First-principles data

## monoclinic C₁₈H₁₆N₆ (P2₁/c)
r2SCAN+rVV10 results
nearest neighbours (C–H): 1.08 Å
nearest neighbours (C–N): 1.33 Å
nearest neighbours (C–C): 1.37 Å

## CaAgZn2Al2 (P-3m1)
r²SCAN results
nearest neighbours (Zn–Al): 2.52 Å
nearest neighbours (Ag–Al): 2.81 Å
nearest neighbours (Ca–Zn): 3.17 Å